Calculations on the (10-10) surface of Na2LiGa3S3Se3 in P31m (16.7 Å film) with DFT (PBEsol) (remark: doubtful: it includes the strain energy of another functional's geometry) yield a surface energy γ of 0.09 J/m2.

With MACE-MPA-0 (machine-learned potential), we obtain for the dhcp Al (10$\bar{1}$1) surface (7.8 Å thin film) a surface energy γ of 0.85 J/m2. Measurements on Al (fcc, Fm-3m) find a mean surface energy of 1.169 J/m² (polycrystal, ultrasonic measurement).

Calculations on the WN (10$\bar{1}$0) surface in P6$_3$mc, No. 186 (5.0 Å thin film) with DFT (PBEsol) yield a surface energy γ of 1.40 J/m2.

Calculations on the (100) surface of Hg4ZnTe5 in I-4m2 (4.6 Å film) with DFT (PBE) yield a surface energy γ of 0.09 J/m2.

With PET-MAD-S 1.6 (machine-learned potential), we obtain for the GaAlS$_3$ (010) surface in Cc, No. 9 (9.6 Å thin film) a surface energy γ of 0.56 J/m2.

Calculations on the vacancy-ordered double perovskite Cs$_2$SnI$_6$ (111) surface (20.9 Å thin film) with revPBE+D3(BJ) yield a surface energy γ of 0.20 J/m2.

With DFT (PBE), we obtain for the Cd$_4$SSe$_3$ (010) surface in Cm, No. 8 (10.8 Å thin film) a surface energy γ of 0.25 J/m2.

Calculations on the Pd$_2$LiBi (110) surface in Fm$\bar{3}$m, No. 225 (4.6 Å thin film) with SevenNet-l3i5 (machine-learned potential) yield a surface energy γ of 0.39 J/m2.

Calculations on the β-Ga$_2$O$_3$ (001) surface in C2/m, No. 12 (11.4 Å thin film) with DFT (PBE) yield a surface energy γ of 1.00 J/m2.

Calculations on the ZrNbC$_2$ (11$\bar{2}$0) surface in R$\bar{3}$m, No. 166 (9.7 Å thin film) with DFT (PBE) yield a surface energy γ of 3.12 J/m2.

With SevenNet-0 (machine-learned potential), we obtain for the GeSi$_2$C$_2$Sn (010) surface in Cm, No. 8 (3.4 Å thin film) a surface energy γ of 0.82 J/m2.

With DFT (PBE), we obtain for the TeSe (100) surface in C2, No. 5 (11.1 Å thin film) a surface energy γ of 0.48 J/m2.